a (10-10)-oriented TiRhAs surface in P-62m, No. 189 (film thickness 22.3 Å) was studied in OFR2 (remark: doubtful: it includes the strain energy of another functional's geometry), where its surface energy equals 2.01 J/m².
Within MVS, neutral antisite Co on the Al sublattice (site 5 of 5) in CoPtNi3Al5 in P4mm, No. 99 (calculated in a cell of 40 atoms) (remark: doubtful) is found to have a D(E) averaged from about 0.4 eV below to about 0.4 eV above EF of 0.523 states/eV per atom, a spin polarisation in the vicinity of the Fermi level of -16.25 %, a total spin magnetic moment of the cell of 0.199 Bohr magnetons and a maximum local spin moment of 1.976 Bohr magnetons.
A C substitutional on N (site 6 of 6) in HfZr4TiN6 in P4mm, No. 99 (1 in every 24 substituted) was studied in PET-OMat-S (machine-learned potential), where its substitution energy equals 1.55 eV.
WAlSe4 in C2/m was studied in r2SCAN meta-GGA, where its unit cell dimension a equals 11.46 angstrom, its lattice parameter b equals 7.092 angstrom, its unit-cell edge length c equals 6.482 angstrom, its mass per unit volume equals 6.703 g/cm³, its mean nearest-neighbour distance equals 2.449 angstrom and its conventional unit cell angle β equals 97.67 deg.